Calculated properties

Q: What does DFT-HSE06 give for Pt_Ge in rutile GeO2 (space group P42/mnm, no. 136) (charge +1, spin 1/2, about D2h symmetry, nucleus: Ge with 6 O at 1.85 to 1.92 Å, 2.94 Å from the atom with the most spin, mean of 2 alike) (remark: the isotropic part lacks core polarization)?
A: The ⁷³Ge hyperfine principal value A1 (ordered by increasing magnitude) is 1.91 MHz, the germanium-73 hyperfine tensor eigenvalue with the middle absolute value is 2.00 MHz and the principal component of A(⁷³Ge) with the largest absolute value is 2.04 MHz.

Q: What does DFT-HSE06 give for S_Si in zinc blende Si0.5Ge0.5 (space group F-43m, no. 216) (an ordered alloy, charge +1, spin 1/2, about Td symmetry, nucleus: Ge with 3 Si at 2.39 Å and 1 S at 2.51 Å, with the most spin, mean of 4 alike) (remark: the isotropic part lacks core polarization)?
A: The ⁷³Ge hyperfine principal value A1 (ordered by increasing magnitude) is -11.5 MHz, the germanium-73 hyperfine tensor eigenvalue with the middle absolute value is -11.5 MHz and the principal component of A(⁷³Ge) with the largest absolute value is -29.2 MHz.

Q: What does DFT-HSE06 give for the In_Ge–V_Ge center in diamond-cubic Ge (at the measured lattice, charge 0, spin 1/2, about C2h symmetry, nucleus: Ge with 4 Ge at 2.45 to 2.49 Å, 2.49 Å from the atom with the most spin, mean of 2 alike) (remark: probably depends on the cell's size; sensitive to the k-mesh; rough, as it's sensitive to the k-mesh; the isotropic part lacks core polarization)?
A: The ⁷³Ge hyperfine principal value A1 (ordered by increasing magnitude) is -6.64 MHz, the germanium-73 hyperfine tensor eigenvalue with the middle absolute value is -7.05 MHz and the principal component of A(⁷³Ge) with the largest absolute value is -7.83 MHz.